Computed values

amorphous SiO2 with 4.1 OH per nm², band of the Si-O stretch of OH bonded to Si (the higher in wavenumber of 2 such; one mode per cell) at the reacting site before the step O-H* + O-HfCl3* → (O)2HfCl2* + HCl (earlier: HfCl4 binds at O-H and loses Cl as HCl), 1.5 nm² cell by DFT (PBEsol) (remark: such values missed their lab check in r2SCAN+rVV10; one small patch, and a learned potential made the glass) -> harmonic vibrational wavenumber ν̃ 1039 cm-1
hydroxyl-covered (0001) face of alpha-Al2O3 with 15.3 bridged OH groups/nm², band of the antisymmetric Si-C stretch of CH3 bonded to Si (one mode per cell) at the reacting site after the step O-H* + O-SiMe2(NMe2)* → (O)2SiMe2* + HNMe2 (earlier: SiMe2(NMe2)2 binds at O-H and loses NMe2 as HNMe2), cell area 1.4 nm² by DFT (PBEsol) (remark: such values missed their lab check in r2SCAN+rVV10; the product may have lower forms) -> harmonic vibrational wavenumber ν̃ 665 cm-1
Si(110) slab with H atoms on the remaining surface sites, band of the Si-Cl stretch of Cl bonded to Si (mixed with the motion of the slab's own bonds; 3 modes per cell) at the reacting site after the step SiH2Cl2(g) → SiH2Cl* + Cl* (at two bonded surface atoms (bare Si and bare Si)), cell area 1.3 nm² by r²SCAN+rVV10 (remark: the product may have lower forms) -> intensity-weighted band centre (harmonic) 533 cm-1, harmonic freq. (deuterated, H → D) 526 cm-1
a-InGaZnO4 (6.9 OH/nm²), band of the symmetric Si-Cl stretch of Cl bonded to Si (the 2nd highest in wavenumber of 3 such; one mode per cell) at the reacting site before the step O-H* + O-Si(SiCl3)Cl2* → (O)2Si(SiCl3)Cl* + HCl (earlier: Si2Cl6 binds at O-H and loses Cl as HCl; SiCl3 = trichlorosilyl), cell area 1.2 nm² by r²SCAN+rVV10 (remark: such values missed their lab check in r2SCAN+rVV10; one small patch, and a learned potential made the glass) -> harmonic vibrational wavenumber ν̃ 454 cm-1, harmonic freq. (deuterated, H → D) 453 cm-1
β-Si3N4(0001) with 6.0 NH2 and 6.0 NH per nm², band of the bend of NH bonded to two Si (the higher in wavenumber of 2 such; one mode per cell) at the reacting site before the step N-H* + Ru(EtCp)(dmpd) → N-Ru(EtCp)* + Hdmpd (dmpd = 2,4-dimethylpentadienyl), 1.5 nm² cell by DFT (PBEsol) (remark: such values missed their lab check in r2SCAN+rVV10) -> harmonic vibrational wavenumber ν̃ 1186 cm-1
monoclinic ZrO2 (space group P21/c), N on O's site next to Sc on Zr's site, charge +1, at a 3-fold site of O, C1 symmetry, local vibrational mode: the only one, mainly a stretch of O-N by PBEsol at r²SCAN's lattice (remark: its lab check passed, but had no case like this) -> ω_harm 1005 cm-1
4H-SiC(0001), with one OH on each top Si atom, band of the O-H stretch of hydrogen-bonded OH bonded to Hf and Si (one mode per cell) at the reacting site after the step O-H* + HfCl4 → O-HfCl3* + HCl, 1.0 nm² cell by DFT (PBEsol) (remark: an idealized termination; the product may have lower forms) -> harmonic vibrational wavenumber ν̃ 3275 cm-1
(2×2)-O/Ir(111), 0.25 ML in fcc hollow sites, band of the skeletal bend at CH bonded to two C and Ir (mixed with the skeletal bend at Ir bonded to two C and 9 Ir; bend of CH bonded to two C and Ir; the highest in wavenumber of 4 such; 2 modes per cell) at the reacting site after the step RuCp2 → Ru(C5H5)* + C5H5*, cell area 1.0 nm² by DFT (PBEsol) (remark: such values missed their lab check in r2SCAN+rVV10; the product may have lower forms) -> intensity-weighted band centre (harmonic) 754 cm-1
wurtzite gallium(III) nitride (space group P6_3mc, no. 186), substitutional boron impurity at the gallium site paired with a substitutional arsenic impurity at the nitrogen site, charge 0, Cs symmetry, local vibrational mode: the 2nd highest of 5 by r2SCAN meta-GGA (remark: may lie within the host's longitudinal optical band) -> ω_harm 760 cm-1, mode wavenumber in the harmonic approximation (defect B as B-10 rather than B-11) 774 cm-1, harmonic vibrational frequency with one ¹⁴N atom 1.65 Å from the defect's B replaced by ¹⁵N 756 cm-1
hydroxylated m-HfO2(-111) surface (OH coverage: 2.3 nm⁻² terminal, 2.3 nm⁻² bridging), band of the O-H stretch of OH bonded to two Hf (one mode per cell) at the reacting site after the step O-H* + RuCp2 → O-Ru(C5H5)* + CpH, cell area 1.3 nm² by r²SCAN+rVV10 (remark: such values missed their lab check in r2SCAN+rVV10; the product may have lower forms) -> harmonic vibrational wavenumber ν̃ 3754 cm-1, anharmonicity-corrected wavenumber (Morse model) 3563 cm-1, harmonic freq. (deuterated, H → D) 2732 cm-1
bare germanium (001) surface with a 2×1 reconstruction, band of the bend of GeH bonded to three Ge (2 modes per cell) at the reacting site after the step PH3(g) → PH2* + H* (at the two atoms of one dimer (bare Ge and bare Ge)), cell area 2.6 nm² by DFT (PBEsol) (remark: the product may have lower forms) -> intensity-weighted band centre (harmonic) 530 cm-1
pristine Ru(0001), gain peak (mostly the umbrella of CH3 bonded to C) in the infrared difference spectrum (after less before, reacting groups only, field normal to the surface, 20 cm-1 line width) of the step SiH3(NiPr2) → SiH3* + NiPr2*, cell area 1.0 nm² by r²SCAN+rVV10 (remark: such values missed their lab check in r2SCAN+rVV10; the product may have lower forms) -> harmonic vibrational wavenumber ν̃ 1372 cm-1